Calculated properties

Crystal & Space group & Functional & Formation enthalpy [eV per atom] \\
\hline
YTaSe2Te2 & P-6m2 & PBE+D3(BJ) & -0.7 \\
InGa2N3 & C222 & PBEsol & -0.3 \\
ordered W0.25Mo0.75Se2 & Imm2 & PBE+D3(BJ) & -0.6 \\
B4C3 & R-3m & PBE & 0.2 \\